First-principles data

Within DFT-r2SCAN, Sn at an W site in a-W39Si23N38 (mean over sites) (remark: not checked against measurements; a learned potential made the glass; only 2 sites gave a value; sites were chosen for an easy hop of the host's atom) is found to have a binding energy to a neighbouring W vacancy (positive if they attract) of 0.72 eV.